HISS gives an In$_{2}$ScYN$_{4}$(010) slab (P2$_{1}$/m, #11) (5.0 Å thick film) a calculated smallest direct gap of 2.110 eV. sX-LDA predicts that a Ga$_{2}$InP$_{2}$Sb(010) slab (Cm, #8) (6.2 Å thick film) has a calculated smallest direct gap of 0.945 eV. HSE03 predicts that an ordered InGa$_{0.5}$Al$_{0.5}$S$_{3}$(010) slab (C2/c, #15) (7.8 Å thick film) has a calculated smallest direct gap of 1.763 eV. HSEsol predicts that the (010) facet of Ba$_{2}$ThCu$_{2}$Se$_{5}$ (barium thorium copper selenide) (C2/m, monoclinic) (8.4 Å film) has a calculated smallest direct gap of 2.002 eV. HSE06 gives a ZnCsI$_{3}$(110) slab (C2/m, #12) (8.2 Å thick film) a calculated smallest direct gap of 4.538 eV. HSEsol gives HgBa$_{2}$Sb$_{2}$ (Cmc2$_{1}$, #36) a calculated smallest direct gap of 0.489 eV and a hole mass (harmonic mean over directions) of 0.214 m_e. HSE06+D3 predicts that a sheet of Y$_{2}$CI$_{2}$ (R$\bar{3}$m, #166) (2L) has a calculated smallest direct gap of 1.621 eV and a hole mass (harmonic mean over directions) of 0.346 m_e. r2SCAN gives a HgK$_{2}$Te$_{2}$(001) slab (C2/m, #12) (8.4 Å thick film) a calculated smallest direct gap of 2.259 eV. r²SCAN+D4 gives an ordered InAs$_{0.2}$Sb$_{0.8}$(100) slab (I$\bar{4}$, #82) (5.1 Å thick film) a calculated smallest direct gap of 0.739 eV. HSE06 gives the (11-20) surface of BaSrSeTe (R3m) (7.0 Å film) a calculated smallest direct gap of 1.864 eV. PBEsol predicts that a CdTlBr$_{3}$(001) slab (Pnma, #62) (7.6 Å thick film) has a calculated smallest direct gap of 3.227 eV. HSE06+D3 predicts that a sheet of WMo3Se4Te4 (Cm) (3 layers) has a calculated smallest direct gap of 0.622 eV.